Calculated properties

With r2SCAN+rVV10, we obtain for the reaction SiMe2(NMe2)2 → SiMe2(NMe2)* + NMe2* (SiMe2(NMe2)2 = bis(dimethylamino)dimethylsilane) on bare Cu(111) slab (0.88 nm² supercell) (remark: crowded by its periodic images) a QTAIM charge of the reacting Cu atom at the transition state of -0.16 e, a QTAIM charge of the reacting Si atom at the transition state of 2.29 e and a QTAIM charge of the reacting N atom at the transition state of -1.11 e.

Calculations on the reaction Ru(EtCp)2 → C14H17Ru* + H* (by C-H scission, and then H2O leaves to the gas; Ru(EtCp)2 = bis(ethylcyclopentadienyl)ruthenium) at a full inhibitor layer of bis(dimethylamino)dimethylsilane (bound by SiMe2(NMe2)2 + H* → SiC4H12N* + C2H7N; 1.4 per nm²) on Cu2O(100) with a bridging OH density of 5.6 nm⁻², as a model of the native oxide on Cu (1.43 nm² supercell) with r2SCAN+rVV10 yield a QTAIM charge of the reacting Cu atom at the transition state of 0.54 e, a QTAIM charge of the reacting O atom at the transition state of -1.17 e, a QTAIM charge of the reacting C atom at the transition state of -0.43 e and a QTAIM charge of the reacting H atom at the transition state of 0.43 e.